Computed values

Li11Mg (space group No. 187), substitutional Cd on the Li site (Cd_{Li}) (site 4 of 6), 1 in 44 by r2SCAN meta-GGA → density of states N(E) averaged over approximately EF ± 0.4 eV 0.396 states/eV per atom
KRbAgAlF6 (space group No. 216), neutral vacant F site (Va_{F}), 40-atom cell, from the pure elements by r2SCAN meta-GGA (remark: doubtful: it includes the strain energy of another functional's geometry) → defect formation energy 5.7 eV
η2-AlCu(100) slab (space group No. 12), 8.9 Å film by r2SCAN meta-GGA → density of states N(E) averaged over approximately EF ± 0.2 eV 0.324 states/eV per atom
B4N3P (space group No. 166), atomically thin sheet, 1 layer by HSE06@PBE (remark: doubtful) → CBM depth below vacuum 2.2 eV